Calculated properties

According to r²SCAN, NbCoAl (Amm2) has a net moment of 0.0 μB/atom. According to r²SCAN, Gd3IrGa2AlGe2 (Amm2) has a net moment of 0.0 μB/atom. At the r2SCAN+U level, Sr3LaMn2O8 (Amm2) shows a net moment of 0.5 μB/atom. According to r2SCAN+rVV10, 3R-TaSe2 has a net moment of 0.0 μB/atom. According to r²SCAN, Co6Al5Si (Cmmm) has a net moment of 0.0 μB/atom. At the r²SCAN level, EuAu2GaAl (P4/nmm) shows a net moment of 0.0 μB/atom. At the r2SCAN+U level, MgCoF6 (R-3) shows a net moment of 0.0 μB/atom. According to r²SCAN, ScZrIn (P63/mmc) has a net moment of 0.0 μB/atom. According to r²SCAN, Ba3CaMg (Cmcm) has a net moment of 0.0 μB/atom. At the r²SCAN level, Ba3Ag2Si4 (C2/m) shows a net moment of 0.0 μB/atom. According to r²SCAN, ScZrFe2 (P4/mmm) has a net moment of 0.7 μB/atom. At the r²SCAN level, Nb5Fe6Al (Immm) shows a net moment of 0.0 μB/atom. At the r²SCAN level, Eu2Ta2O7 (Cmcm) shows a net moment of 1.3 μB/atom. According to r²SCAN, Ti3Pd4Zn4 (Immm) has a net moment of 0.0 μB/atom. At the r2SCAN+U level, MgMn4Si8O22 (P-1) shows a net moment of 0.0 μB/atom. According to r2SCAN+U, SrZnNi2F8 (Cmmm) has a net moment of 0.0 μB/atom. According to r²SCAN, CuCo4FeSe8 (F-43m) has a net moment of 0.0 μB/atom. At the r2SCAN+rVV10 level, Tl3Bi3US8 (R-3m) shows a net moment of 0.0 μB/atom. According to r²SCAN, PbCu2TeO6 (P1) has a net moment of 0.0 μB/atom. According to r2SCAN+U, CaYNiO4 (I4mm) has a net moment of 0.1 μB/atom. At the r²SCAN level, Gd(HSO4)3 (P6_3) shows a net moment of 0.4 μB/atom. At the r²SCAN level, MnGa3 (Pnma) shows a net moment of 0.0 μB/atom. According to r²SCAN, V4Mn3Ir (Pmmm) has a net moment of 0.0 μB/atom. At the r²SCAN level, AgAuF5 (P-1) shows a net moment of 0.0 μB/atom. According to r²SCAN, Y2CuSi (P21/m) has a net moment of 0.2 μB/atom. According to r2SCAN+U+rVV10, RbAgMn2Br6 (C2/c) has a net moment of 0.0 μB/atom. According to r²SCAN, Ca3UPu2N6 (C2/m) has a net moment of 0.8 μB/atom. According to r²SCAN, Ti3FeAs2 (P-4m2) has a net moment of 0.0 μB/atom. According to r²SCAN, FePd12Ag3 (P4/mmm) has a net moment of 0.4 μB/atom. At the r2SCAN+U level, RbPu2Cl7 (Cmmm) shows a net moment of 0.0 μB/atom. At the r²SCAN level, ZnCo4S8 (F-43m) shows a net moment of 0.0 μB/atom. According to r²SCAN, MoFeRhPt (I-4m2) has a net moment of 0.6 μB/atom.